r2SCAN+U predicts that NaLiMnCl4 in Imma, orthorhombic has a total magnetic moment per atom of 0.00 μ_B/atom.
r2SCAN+U gives LiCuNiF6 in P42nm, tetragonal a total magnetic moment per atom of 0.00 μ_B/atom.
r2SCAN meta-GGA gives La5AgZn4 in P4/mmm, tetragonal a total magnetic moment per atom of 0.02 μ_B/atom.
r2SCAN+rVV10 gives CsIn2PuI6 in P1, triclinic a total magnetic moment per atom of 0.00 μ_B/atom.
r2SCAN meta-GGA gives NiPdPtAu in P4mm, tetragonal a total magnetic moment per atom of 0.40 μ_B/atom.
r2SCAN meta-GGA gives FeCo4 in I4/m, tetragonal a total magnetic moment per atom of 2.10 μ_B/atom. In the lab, Fe0.2Co0.8 (alloy) shows a saturation moment per atom of 1.95 μB.
r2SCAN meta-GGA gives WFe5Al4 in P4/mmm, tetragonal a total magnetic moment per atom of 0.00 μ_B/atom.
r2SCAN+rVV10 gives Y2ScZrSb2 in Immm a total magnetic moment per atom of 0.00 μ_B/atom.
r2SCAN meta-GGA predicts that Ag4PdF7 in P1, triclinic has a total magnetic moment per atom of 0.08 μ_B/atom.
r2SCAN meta-GGA gives ZnPaF6 in Fm-3m a total magnetic moment per atom of 0.12 μ_B/atom.
r2SCAN meta-GGA predicts that RaNb2F11 in Ibam, orthorhombic has a total magnetic moment per atom of 0.07 μ_B/atom.
r2SCAN meta-GGA predicts that K2Cr2PuS6 in C2/m, monoclinic has a total magnetic moment per atom of 0.91 μ_B/atom.